Simulation summary

compound; space group; method; principal EFG component V_zz at the K site [×10²¹ V/m²]; EFG asymmetry parameter η at the K site; absolute value of the nuclear quadrupole coupling constant of potassium [MHz]; highest nuclear quadrupole resonance frequency of potassium [MHz]
K2PuBr5; Pnma; r²SCAN+U; 0.73; 0.95; 1.07; 0.607